DFT results

Calculations on the (1 0 0) face of La-Ag-Zn compound LaAg₅Zn₇ in C2 (9.1 Å thick film) with HSE yield a work function φ of 4.0 eV.